DFT results

| crystal | space group | functional | volume per atom [Å^3/atom] |
|---|---|---|---|
| AsAu2CuSe4 | #82 | r2SCAN+rVV10 | 23.7 |
| Sr3MgSn3 intermetallic | #12 | r2SCAN meta-GGA | 32.8 |